Relaxed structures from a DFT study of these cases:
- C on O's site with added H near the interface of amorphous Al2O3 on amorphous InGaZn4O7
- C on O's site near the interface of amorphous Al2O3 on amorphous InGaZn4O7

They can include metastable forms and reference structures, such as a clean host or a free molecule. Learned potentials proposed many of the starting structures, and made any amorphous part.

A periodic cell (Al52CGa11HIn11O154Zn44, net moment 1 μB), relaxed in r2SCAN:
274
Lattice="11 0 0 0 11 0 0 0 25.5228" pbc="T T T"
O 2.192 0.345 0.023
Al 3.63 1.385 0.029
Zn 3.605 4.414 0.075
Zn 0.569 1.361 0.211
O 5.537 3.896 0.18
O 8.588 7.819 0.198
Zn 2.35 6.933 0.257
Zn 5.106 8.717 0.337
Al 10.695 4.629 0.371
Ga 6.68 0.563 0.479
Zn 10.549 7.937 0.463
O 7.02 9.786 0.577
In 7.579 5.883 0.651
O 3.223 8.847 0.774
O 6.006 7.261 1.419
Zn 8.636 2.36 1.475
O 3.005 5.644 1.452
O 3.966 1.901 1.704
O 10.441 1.597 1.854
O 6.881 1.39 2.126
O 7.759 4.032 2.078
O 0.828 7.653 2.125
In 7.723 8.503 2.123
O 10.855 4.526 2.157
In 5.712 3.221 2.278
Zn 4.479 6.57 2.383
Zn 1.351 5.774 2.559
O 8.67 6.646 2.585
Zn 2.357 8.901 2.577
Zn 10.669 10.923 2.771
Ga 3.047 0.982 3.022
O 9.508 9.395 2.988
O 1.66 10.698 3.012
Zn 0.317 2.833 3.178
O 4.867 4.913 3.323
Zn 10.438 7.694 3.535
O 3.775 7.94 3.631
In 8.896 4.871 3.668
O 6.922 9.594 3.693
O 4.373 0.014 3.845
Zn 6.29 0.644 3.839
O 2.145 2.446 3.797
O 5.5 2.53 4.386
O 1.917 5.509 4.446
Zn 5.228 8.982 4.482
In 3.391 3.885 4.634
Ga 8.628 10.033 4.627
O 10.153 3.407 4.708
O 10.276 0.183 4.797
Zn 5.713 5.794 4.845
O 0.903 8.428 4.868
Zn 1.085 10.38 5.014
O 9.891 6.368 5.07
Zn 2.587 7.338 5.082
O 7.53 5.056 5.319
O 7.653 0.465 5.368
Zn 4.258 0.562 5.714
In 0.328 4.881 5.738
O 6.304 7.41 5.65
Zn 9.393 1.577 5.918
O 8.872 8.688 5.879
Ga 8.083 6.898 6.001
O 4.622 4.668 6.068
O 2.389 0.223 6.166
In 6.421 3.279 6.184
O 4.988 9.778 6.248
O 1.737 3.555 6.593
In 10.734 8.062 6.599
O 3.247 7.729 6.847
Zn 1.435 1.645 6.938
Zn 6.607 10.803 6.883
O 5.374 1.483 7.062
O 8.172 2.499 7.166
Zn 5.312 8.144 7.313
O 0.445 6.224 7.414
Zn 2.843 9.618 7.394
O 10.656 1.421 7.595
O 0.868 9.324 7.72
O 8.569 6.919 7.858
Zn 4.59 5.1 7.951
O 6.164 4.043 8.236
Zn 2.2 6.835 8.178
O 6.703 9.618 8.392
Zn 9.665 2.899 8.488
Ga 1.886 3.814 8.462
Zn 4.2 1.246 8.588
Zn 0.091 10.814 8.619
O 5.46 6.76 8.679
Zn 6.91 2.351 8.778
O 2.47 2.093 8.852
O 2.963 5.16 8.91
Zn 10.119 5.798 8.908
Zn 7.118 5.701 8.951
O 3.762 10.375 8.958
O 0.249 3.984 9.285
O 8.647 4.554 9.322
In 8.176 8.511 9.311
O 9.516 10.102 9.619
O 2.554 7.59 9.941
O 5.671 1.369 9.979
Zn 5.664 10.232 9.995
O 8.555 2.06 10.07
O 10.535 7.056 10.333
O 1.113 10.868 10.332
Zn 4.445 6.911 10.358
Ga 8.557 0.342 10.666
In 2.876 9.61 10.749
O 7.564 7.179 10.758
In 2.138 1.621 10.931
Ga 8.368 3.729 10.988
Ga 1.188 7.098 11.084
O 4.822 8.837 11.085
Zn 0.323 4.3 11.243
Zn 10.763 9.785 11.317
O 7.253 10.227 11.256
Ga 5.368 2.373 11.512
O 3.652 3.023 11.498
O 6.619 3.764 11.531
O 9.565 4.809 11.853
Zn 9.155 6.843 11.91
O 3.38 0.291 12.001
O 0.665 2.571 12.028
Zn 6.155 7.81 12.075
O 1.381 8.667 12.068
O 9.635 0.299 12.192
O 1.514 5.596 12.159
C 4.881 6.107 12.167
Zn 3.446 4.759 12.271
O 9.577 8.684 12.575
Zn 6.513 5.187 12.912
Ga 10.272 1.813 13.014
Zn 8.175 9.918 12.991
H 2.617 7.712 13.108
O 5.713 1.462 13.17
O 8.657 2.704 13.243
Al 4.197 0.454 13.526
O 8.144 6.136 13.662
Zn 0.154 8.65 13.691
Zn 9.318 4.614 13.846
O 2.809 7.416 14.018
Al 1.299 5.538 14.088
Zn 4.575 6.46 14.15
Ga 7.076 2.349 14.202
Zn 1.858 2.549 14.244
O 2.774 4.423 14.186
O 0.03 6.828 14.193
O 6.314 8.011 14.175
O 4.271 9.799 14.283
O 0.33 1.287 14.361
O 0.085 4.125 14.363
O 6.506 4.056 14.502
O 7.254 10.457 14.573
O 3.362 1.316 14.775
O 1.307 9.709 14.852
Al 7.663 7.14 15.046
Al 2.868 8.937 15.002
Al 5.829 9.533 15.152
Al 0.375 0.053 15.561
O 7.772 1.805 15.861
O 4.416 5.716 15.931
O 9.075 7.839 15.906
O 9.708 10.417 15.861
Al 8.096 0.109 15.963
O 1.3 5.716 16
Al 10.759 6.803 15.963
Al 3.228 4.261 16.075
O 1.845 3.139 16.172
Al 0.251 4.199 16.177
Al 5.998 4.528 16.151
O 4.722 3.184 16.267
O 6.976 6.145 16.337
O 5.27 0.034 16.41
Al 4.193 1.478 16.363
O 9.802 5.378 16.462
O 3.154 8.253 16.586
O 6.344 8.766 16.672
Al 9.769 9.047 16.992
O 0.759 0.503 17.124
O 0.304 8.179 17.05
O 10.7 3.043 17.313
O 7.265 3.885 17.292
Al 1.363 2.066 17.532
Al 3.591 6.487 17.487
Al 8.409 5.228 17.567
Al 7.651 2.175 17.72
O 7.653 10.984 17.689
O 3.13 1.434 17.763
O 3.123 4.772 17.841
Al 6.502 7.438 17.888
Al 1.868 8.575 17.852
Al 5.987 10.195 17.885
O 5.093 6.523 18.453
O 7.816 6.545 18.641
O 9.097 1.816 18.746
O 2.463 7.173 18.663
O 9.492 9.452 18.681
O 2.142 9.998 18.801
O 6.405 1.967 18.931
Al 3.215 0.36 19.14
O 1.329 2.867 19.128
Al 10.342 3.124 19.064
O 9.195 4.517 19.102
O 6.078 8.815 19.072
O 4.921 10.945 19.207
Al 9.072 0.145 19.286
Al 2.588 4.162 19.422
Al 5.776 3.187 19.96
O 3.98 3.18 20.128
O 1.224 5.271 20.074
Al 10.015 8.491 20.072
O 6.495 4.778 20.201
Al 8.273 5.593 20.192
Al 5.255 6.046 20.17
O 0.743 8.386 20.16
O 10.701 0.242 20.301
Al 2.08 6.949 20.369
Al 1.208 10.117 20.437
Al 6.099 0.584 20.479
O 9.417 6.96 20.489
O 7.791 10.995 20.537
Al 5.087 8.838 20.575
O 3.633 5.661 20.683
O 2.463 0.405 20.772
O 10.544 3.031 20.926
O 3.354 8.431 20.991
O 5.868 7.32 21.237
O 5.8 2.1 21.373
Al 0.655 4.31 21.409
O 9.441 9.202 21.6
O 5.408 10.236 21.579
Al 10.757 1.442 21.685
Al 4.133 2.695 21.926
O 2.272 3.743 22.104
O 8.421 5.566 22.064
O 1.872 6.67 22.154
Al 9.04 7.33 22.199
Al 8.366 10.548 22.227
O 0.953 10.071 22.368
O 9.247 1.175 22.536
Al 2.347 0.332 22.577
Al 3.33 5.394 22.554
Al 3.01 8.136 22.753
O 3.877 1.215 22.878
O 4.715 4.144 22.87
O 1.06 1.638 22.951
O 10.866 4.786 22.962
Al 5.987 7.29 23.119
O 7.669 7.937 23.07
O 6.924 0.314 23.209
O 4.226 6.887 23.206
O 10.462 7.524 23.263
Al 5.135 10.705 23.326
O 7.593 3.415 23.433
Al 9.014 4.59 23.359
Al 10.641 9.334 23.407
O 3.281 9.885 23.482
Al 7.948 1.696 23.608
Al 0.834 6.389 23.649
Al 1.625 3.31 23.814
O 9.022 9.973 23.884
Al 6.069 4.249 24.014
O 2.3 5.15 24.12
O 5.771 8.937 24.062
O 6.524 5.921 24.243
O 1.942 7.918 24.212
Al 7.732 8.96 24.557
O 2.979 2.793 24.827
Al 2.146 9.605 25.014
O 5.065 0.466 25.098
O 0.372 3.191 25.135
O 9.101 4.803 25.134
O 0.322 9.574 25.117
O 8.102 1.541 25.336
O 0.372 6.187 25.434

A periodic cell (Al52CGa11HIn11O154Zn44, net moment 1 μB), relaxed in r2SCAN:
274
Lattice="11 0 0 0 11 0 0 0 25.5228" pbc="T T T"
O 2.196 0.336 0.036
Al 3.633 1.378 0.037
Zn 3.61 4.402 0.078
Zn 0.572 1.353 0.214
O 5.539 3.88 0.176
Zn 2.369 6.912 0.23
O 8.597 7.819 0.205
Zn 5.111 8.717 0.335
Al 10.7 4.626 0.367
Ga 6.683 0.56 0.48
Zn 10.56 7.933 0.475
O 7.026 9.784 0.576
In 7.587 5.886 0.651
O 3.226 8.834 0.775
O 3.011 5.641 1.449
O 6.013 7.264 1.421
Zn 8.641 2.355 1.475
O 3.966 1.895 1.711
O 10.445 1.591 1.857
O 6.885 1.387 2.128
O 7.767 4.034 2.073
O 0.823 7.651 2.133
In 7.73 8.507 2.128
O 10.862 4.524 2.154
In 5.722 3.221 2.272
Zn 4.479 6.579 2.378
Zn 1.355 5.778 2.557
O 8.678 6.65 2.599
Zn 2.355 8.89 2.58
Zn 10.673 10.925 2.79
Ga 3.043 0.973 3.026
O 9.51 9.398 2.999
O 1.66 10.685 3.031
Zn 0.321 2.833 3.173
O 4.881 4.922 3.309
Zn 10.436 7.694 3.547
O 3.774 7.934 3.644
In 8.896 4.869 3.672
O 6.921 9.596 3.699
Zn 6.286 0.652 3.848
O 2.146 2.439 3.802
O 4.374 0.017 3.854
O 5.5 2.549 4.378
O 1.929 5.496 4.442
Zn 5.235 8.974 4.489
In 3.415 3.878 4.605
Ga 8.627 10.033 4.64
O 10.151 3.399 4.701
O 10.272 0.182 4.814
Zn 5.716 5.802 4.835
O 0.899 8.4 4.887
Zn 1.064 10.347 5.041
O 9.904 6.353 5.089
Zn 2.593 7.327 5.102
O 7.529 5.063 5.319
O 7.653 0.474 5.373
Zn 4.229 0.532 5.724
In 0.338 4.865 5.727
O 6.295 7.405 5.674
Zn 9.388 1.596 5.924
O 8.87 8.674 5.875
Ga 8.073 6.89 6.016
O 4.613 4.682 6.058
O 2.369 0.198 6.192
In 6.407 3.287 6.197
O 4.992 9.771 6.252
O 1.734 3.543 6.595
In 10.72 7.994 6.615
Zn 1.423 1.635 6.939
O 3.233 7.702 6.882
Zn 6.596 10.825 6.885
O 5.351 1.49 7.039
O 8.171 2.534 7.167
Zn 5.309 8.165 7.335
O 0.478 6.165 7.447
Zn 2.793 9.588 7.434
O 10.645 1.449 7.605
O 0.818 9.311 7.704
Zn 4.599 5.17 7.916
O 8.625 6.924 7.86
O 6.149 4.071 8.248
Zn 2.21 6.799 8.236
Ga 1.852 3.832 8.441
O 6.712 9.643 8.396
Zn 9.648 2.923 8.528
Zn 4.191 1.216 8.563
Zn 0.029 10.801 8.586
O 5.468 6.782 8.7
Zn 6.942 2.413 8.807
O 2.492 2.127 8.868
O 3.011 5.09 8.982
Zn 10.113 5.773 8.951
O 3.76 10.361 8.952
Zn 7.109 5.692 9.069
O 0.26 3.962 9.345
In 8.216 8.54 9.263
O 8.641 4.553 9.43
O 9.505 10.134 9.664
O 5.662 1.386 9.946
O 2.58 7.619 9.957
Zn 5.713 10.261 10.01
O 8.545 2.075 10.065
O 10.582 7.047 10.341
O 1.115 10.876 10.254
H 3.79 3.691 10.391
Zn 4.46 6.978 10.385
O 7.552 7.241 10.723
Ga 8.606 0.398 10.752
In 2.887 9.656 10.774
In 1.994 1.631 10.876
Ga 8.393 3.666 11.149
Ga 1.222 7.179 11.134
O 4.835 8.917 11.115
O 3.726 3.202 11.238
Zn 0.337 4.383 11.3
O 7.245 10.348 11.33
Zn 10.778 9.896 11.379
Ga 5.463 2.333 11.5
O 6.57 3.821 11.465
Zn 9.146 6.903 11.841
O 3.376 0.453 11.946
O 9.573 4.874 11.906
O 1.321 8.787 12.04
O 0.753 2.668 12.113
Zn 6.168 7.863 12.084
O 9.729 0.399 12.239
O 1.559 5.662 12.172
C 4.928 6.147 12.16
Zn 3.466 4.881 12.383
O 9.555 8.706 12.591
Zn 6.512 5.198 12.927
O 8.504 2.612 12.96
Zn 8.223 9.997 13.016
O 5.654 1.503 13.163
Ga 10.279 2.028 13.201
Al 4.162 0.441 13.506
O 8.086 6.246 13.655
Zn 0.139 8.602 13.674
Zn 9.49 4.997 13.901
Al 1.613 5.885 14.107
O 2.776 7.263 14.077
Ga 7.099 2.381 14.163
Zn 1.851 2.504 14.208
O 2.727 4.387 14.155
Zn 4.619 6.605 14.18
O 10.98 6.728 14.168
O 6.216 8.006 14.219
O 4.221 9.781 14.243
O 0.435 1.115 14.257
O 10.698 3.668 14.403
O 6.489 4.059 14.492
O 7.217 10.439 14.575
O 3.361 1.302 14.764
Al 2.847 8.794 14.922
O 1.282 9.579 14.893
Al 7.606 7.186 15.083
Al 5.769 9.553 15.173
Al 0.398 10.981 15.535
O 7.821 1.802 15.796
O 9.704 10.381 15.843
Al 8.102 0.096 15.933
O 1.231 5.609 15.915
O 4.407 5.673 15.925
O 9.074 7.808 15.916
Al 10.732 6.746 15.975
O 1.817 3.092 16.131
Al 0.174 4.08 16.082
Al 3.201 4.225 16.067
Al 5.97 4.51 16.14
O 4.701 3.154 16.259
O 6.955 6.132 16.345
Al 4.17 1.452 16.352
O 9.762 5.325 16.421
O 5.237 10.995 16.402
O 3.184 8.232 16.577
O 6.379 8.758 16.667
Al 9.784 9.023 16.986
O 0.743 0.468 17.101
O 0.302 8.112 17.061
O 10.698 3.01 17.328
O 7.243 3.85 17.275
Al 1.34 2.035 17.517
Al 3.607 6.469 17.48
Al 8.381 5.197 17.553
O 7.632 0.018 17.655
Al 7.647 2.137 17.707
O 3.113 1.412 17.753
O 3.088 4.759 17.82
Al 1.89 8.558 17.82
Al 6.503 7.425 17.892
Al 5.99 10.185 17.882
O 5.097 6.503 18.458
O 7.819 6.528 18.633
O 2.47 7.159 18.654
O 9.488 9.449 18.669
O 9.09 1.804 18.754
O 2.134 9.976 18.791
O 6.4 1.956 18.929
Al 3.208 0.339 19.129
O 1.328 2.832 19.124
Al 10.339 3.111 19.066
O 9.188 4.501 19.088
O 6.075 8.804 19.067
O 4.918 10.934 19.198
Al 9.09 0.14 19.298
Al 2.57 4.132 19.398
Al 5.775 3.184 19.951
O 3.978 3.184 20.118
O 1.231 5.251 20.069
Al 10.014 8.478 20.061
O 6.498 4.772 20.201
Al 8.277 5.58 20.183
Al 5.259 6.04 20.178
O 0.739 8.368 20.168
O 10.707 0.23 20.301
Al 2.086 6.934 20.362
Al 1.213 10.093 20.435
Al 6.099 0.585 20.467
O 9.418 6.948 20.481
O 7.79 10.989 20.529
Al 5.086 8.836 20.574
O 3.639 5.668 20.694
O 2.465 0.385 20.765
O 10.548 3.024 20.927
O 3.353 8.431 20.989
O 5.872 7.321 21.239
O 5.795 2.099 21.365
Al 0.662 4.301 21.411
O 9.427 9.191 21.584
O 5.41 10.236 21.574
Al 10.762 1.433 21.684
Al 4.13 2.695 21.92
O 2.277 3.734 22.108
O 8.423 5.559 22.059
O 1.871 6.66 22.15
Al 9.038 7.326 22.19
Al 8.364 10.541 22.22
O 0.954 10.061 22.367
O 9.25 1.168 22.53
Al 2.351 0.322 22.57
Al 3.334 5.392 22.554
Al 3.007 8.133 22.748
O 3.877 1.211 22.87
O 4.718 4.141 22.868
O 1.064 1.628 22.95
O 10.869 4.782 22.96
Al 5.988 7.288 23.122
O 7.673 7.923 23.078
O 6.927 0.312 23.205
O 4.226 6.888 23.21
O 10.461 7.519 23.256
Al 5.138 10.705 23.322
O 7.597 3.409 23.433
Al 9.016 4.587 23.356
Al 10.647 9.326 23.411
O 3.283 9.882 23.483
Al 7.954 1.69 23.607
Al 0.83 6.385 23.643
Al 1.63 3.3 23.815
O 9.025 9.966 23.876
Al 6.072 4.242 24.012
O 2.305 5.146 24.122
O 5.776 8.937 24.061
O 6.521 5.915 24.248
O 1.939 7.917 24.206
Al 7.739 8.954 24.558
O 2.98 2.783 24.831
Al 2.149 9.599 25.017
O 5.069 0.464 25.098
O 0.373 3.184 25.133
O 9.106 4.803 25.131
O 0.324 9.57 25.119
O 8.107 1.535 25.336
O 0.377 6.184 25.431

A periodic cell (Al52CGa11HIn11O154Zn44, net moment 1 μB), relaxed in r2SCAN:
274
Lattice="11 0 0 0 11 0 0 0 25.5228" pbc="T T T"
O 2.191 0.339 0.025
Al 3.63 1.376 0.035
Zn 3.61 4.412 0.074
Zn 0.57 1.355 0.22
O 5.54 3.892 0.179
O 8.591 7.813 0.201
Zn 2.35 6.928 0.256
Zn 5.108 8.706 0.335
Al 10.697 4.624 0.369
Ga 6.678 0.554 0.481
Zn 10.552 7.93 0.464
O 7.022 9.778 0.576
In 7.578 5.875 0.652
O 3.224 8.841 0.774
O 6.005 7.254 1.423
Zn 8.632 2.346 1.479
O 3.006 5.641 1.451
O 3.971 1.878 1.711
O 10.437 1.583 1.858
O 6.881 1.374 2.13
O 7.755 4.023 2.075
O 0.828 7.645 2.127
In 7.724 8.496 2.125
O 10.858 4.519 2.154
In 5.71 3.208 2.279
Zn 4.479 6.56 2.391
Zn 1.354 5.765 2.561
O 8.666 6.634 2.589
Zn 2.357 8.893 2.579
Zn 10.661 10.915 2.787
Ga 3.049 0.97 3.035
O 9.506 9.38 3.007
O 1.656 10.688 3.021
Zn 0.312 2.826 3.178
O 4.852 4.895 3.323
Zn 10.436 7.678 3.533
O 3.772 7.931 3.638
In 8.883 4.856 3.671
O 6.925 9.586 3.698
O 2.141 2.437 3.791
O 4.365 0.002 3.873
Zn 6.282 0.638 3.854
O 5.516 2.522 4.375
O 1.907 5.504 4.453
Zn 5.241 8.956 4.484
In 3.373 3.872 4.647
Ga 8.622 10.017 4.648
O 10.144 3.401 4.701
O 10.266 0.169 4.812
Zn 5.715 5.748 4.844
O 0.896 8.418 4.874
Zn 1.075 10.371 5.018
O 9.873 6.365 5.078
Zn 2.584 7.333 5.09
O 7.529 5.024 5.335
O 7.652 0.455 5.384
O 6.297 7.375 5.636
In 0.316 4.862 5.736
Zn 4.232 0.486 5.755
O 8.848 8.676 5.922
Zn 9.384 1.555 5.953
Ga 8.075 6.875 5.997
O 4.607 4.652 6.076
O 2.361 0.186 6.199
In 6.407 3.225 6.189
O 5.041 9.739 6.26
O 1.717 3.525 6.584
In 10.728 8.039 6.595
O 3.222 7.74 6.864
Zn 6.619 10.794 6.91
Zn 1.423 1.607 7.009
O 5.355 1.452 7.053
O 8.166 2.49 7.195
Zn 5.275 8.1 7.293
O 0.429 6.2 7.413
Zn 2.773 9.61 7.463
O 10.627 1.386 7.628
O 0.808 9.298 7.764
O 8.532 6.856 7.88
Zn 4.575 5.106 7.96
O 6.124 3.993 8.217
Zn 2.166 6.841 8.197
Ga 1.878 3.823 8.444
O 6.742 9.672 8.464
Zn 4.203 1.282 8.6
Zn 9.654 2.854 8.558
O 5.525 6.746 8.673
Zn 10.992 10.771 8.669
O 2.467 2.11 8.841
Zn 6.948 2.361 8.84
Zn 7.147 5.566 8.837
O 2.946 5.171 8.908
Zn 10.111 5.726 8.919
O 3.75 10.407 8.955
O 0.248 3.971 9.283
In 8.158 8.459 9.308
O 8.642 4.483 9.428
O 9.468 10.057 9.758
O 2.593 7.641 9.921
O 5.66 1.402 10.013
Zn 5.668 10.323 9.994
O 8.533 1.992 10.122
O 10.6 7.039 10.272
O 1.104 10.922 10.305
Zn 4.52 6.997 10.357
Ga 8.531 0.31 10.831
In 2.859 9.654 10.755
In 2.093 1.655 10.932
O 7.553 7.242 10.914
O 4.823 8.892 11.038
Ga 1.244 7.161 11.08
Ga 8.395 3.605 11.174
Zn 0.309 4.353 11.237
O 3.622 3.052 11.444
Zn 10.794 9.931 11.437
Ga 5.354 2.464 11.524
O 6.588 3.87 11.452
O 7.197 10.22 11.457
Zn 9.296 6.948 11.801
O 9.554 4.907 11.864
O 3.359 0.321 12.001
O 0.636 2.63 12.011
O 1.308 8.753 12.012
Zn 3.384 4.808 12.091
O 1.513 5.64 12.133
C 4.806 6.163 12.146
Zn 6.694 5.734 12.166
Zn 6.243 8.348 12.173
O 9.667 0.361 12.318
O 9.606 8.669 12.679
O 8.518 2.647 13.009
O 5.664 1.534 13.174
Ga 10.296 2.014 13.199
Zn 8.32 9.974 13.178
Al 4.188 0.438 13.519
O 7.97 6.026 13.725
Zn 0.25 8.558 13.692
Zn 9.582 5.007 13.835
Al 1.599 5.846 14.081
Zn 4.429 6.251 14.059
O 2.715 7.255 14.09
O 6.53 8.239 14.116
O 0.489 1.117 14.233
Ga 7.1 2.305 14.171
Zn 1.901 2.522 14.202
O 2.755 4.415 14.159
H 7.153 4.733 14.232
O 10.953 6.675 14.15
O 4.307 9.764 14.262
O 10.759 3.667 14.389
O 6.498 4.057 14.559
O 7.256 10.666 14.608
O 3.377 1.287 14.784
Al 2.922 8.769 14.929
O 1.357 9.582 14.899
Al 7.634 7.185 15.045
Al 5.876 9.631 15.165
Al 0.455 10.982 15.519
O 9.739 10.39 15.83
O 7.873 1.899 15.86
O 1.228 5.602 15.917
O 4.395 5.678 15.926
O 9.102 7.794 15.893
Al 8.182 0.193 15.99
Al 10.739 6.732 15.973
O 1.822 3.085 16.136
Al 0.179 4.071 16.081
Al 3.179 4.235 16.073
Al 5.931 4.556 16.226
O 4.706 3.173 16.255
O 6.928 6.175 16.325
O 5.274 0.037 16.422
Al 4.183 1.465 16.365
O 9.758 5.315 16.417
O 3.21 8.219 16.595
O 6.413 8.793 16.651
O 0.317 8.112 17.044
Al 9.798 9.021 16.969
O 0.756 0.476 17.093
O 10.701 3.01 17.334
O 7.213 3.914 17.337
Al 1.35 2.039 17.527
Al 3.602 6.488 17.481
Al 8.404 5.22 17.57
O 7.672 0.033 17.687
Al 7.656 2.206 17.744
O 3.124 1.423 17.766
O 3.091 4.77 17.825
Al 1.898 8.564 17.813
Al 6.505 7.44 17.864
Al 6.011 10.205 17.884
O 5.107 6.496 18.438
O 7.822 6.549 18.623
O 2.465 7.166 18.659
O 9.5 9.45 18.654
O 9.091 1.833 18.779
O 2.141 9.981 18.788
O 6.4 1.972 18.939
O 6.063 8.806 19.049
Al 3.217 0.341 19.134
O 1.334 2.847 19.128
Al 10.355 3.127 19.076
O 9.202 4.521 19.096
O 4.929 10.943 19.206
Al 9.075 0.148 19.28
Al 2.578 4.15 19.41
Al 5.777 3.194 19.969
O 3.981 3.189 20.124
O 1.226 5.259 20.074
Al 10.013 8.492 20.058
O 6.502 4.784 20.206
Al 8.274 5.596 20.187
Al 5.259 6.049 20.167
O 0.738 8.376 20.17
O 10.704 0.235 20.292
Al 2.078 6.945 20.364
Al 1.211 10.102 20.431
Al 6.099 0.589 20.482
O 9.41 6.965 20.479
O 7.788 10.987 20.528
Al 5.083 8.843 20.566
O 3.638 5.667 20.683
O 2.466 0.389 20.765
O 10.551 3.031 20.933
O 3.352 8.433 20.987
O 5.872 7.329 21.228
O 5.797 2.104 21.377
Al 0.664 4.307 21.417
O 9.435 9.2 21.589
O 5.407 10.236 21.576
Al 10.76 1.435 21.682
Al 4.126 2.697 21.926
O 2.28 3.737 22.107
O 8.431 5.565 22.059
O 1.874 6.663 22.151
Al 9.043 7.332 22.192
Al 8.365 10.544 22.221
O 0.951 10.07 22.366
O 9.248 1.17 22.53
Al 2.348 0.325 22.571
Al 3.335 5.394 22.552
Al 3.011 8.133 22.748
O 3.875 1.212 22.872
O 1.064 1.634 22.947
O 4.718 4.143 22.869
O 10.871 4.785 22.965
Al 5.99 7.29 23.114
O 7.673 7.931 23.069
O 6.925 0.312 23.202
O 4.23 6.888 23.2
O 10.465 7.522 23.257
Al 5.135 10.703 23.324
O 7.597 3.412 23.432
Al 9.017 4.59 23.358
Al 10.644 9.332 23.407
O 3.282 9.881 23.48
Al 7.951 1.692 23.606
Al 0.836 6.387 23.647
Al 1.631 3.302 23.818
O 9.023 9.968 23.879
Al 6.071 4.245 24.013
O 2.305 5.146 24.12
O 5.774 8.934 24.061
O 6.525 5.918 24.24
O 1.945 7.914 24.209
Al 7.735 8.954 24.557
O 2.983 2.786 24.834
Al 2.147 9.6 25.014
O 5.066 0.462 25.094
O 0.374 3.184 25.135
O 9.104 4.801 25.133
O 0.323 9.567 25.116
O 8.099 1.534 25.335
O 0.374 6.183 25.431
